Calculated properties

According to r²SCAN + spin-orbit coupling, electrons as charge carriers in HfCu2P2 (P-3m1) (remark: The undoped crystal's own electrons and holes change the coefficient by 10 μV/K or more up to 10²¹ per cm³ at 300 K, up to 10²¹ at 600 K and up to 10²¹ at 900 K, and the second set's often at heavier doping and lower temperature too. Those values hang on the overlap, and on giving electrons and holes the same relaxation time. r2SCAN can close a real gap) has a Seebeck coefficient at 600 K and a carrier concentration of 1e+18 cm⁻³ of -4 μV K⁻¹, a Seebeck coefficient at 600 K and a carrier concentration of 1e+19 cm⁻³ of -4 μV K⁻¹, a Seebeck coefficient at 600 K and a carrier concentration of 1e+20 cm⁻³ of -5 μV K⁻¹ and a Seebeck coefficient at 600 K and a carrier concentration of 1e+21 cm⁻³ of -10 μV K⁻¹. At the r²SCAN + spin-orbit coupling level, holes in cesium lead carbonate fluoride (CsPb(CO3)F) (P-6m2) shows a Seebeck coefficient at 600 K and a carrier concentration of 1e+18 cm⁻³ of 639 μV K⁻¹, a Seebeck coefficient at 600 K and a carrier concentration of 1e+19 cm⁻³ of 441 μV K⁻¹, a Seebeck coefficient at 600 K and a carrier concentration of 1e+20 cm⁻³ of 249 μV K⁻¹ and a Seebeck coefficient at 600 K and a carrier concentration of 1e+21 cm⁻³ of 84 μV K⁻¹.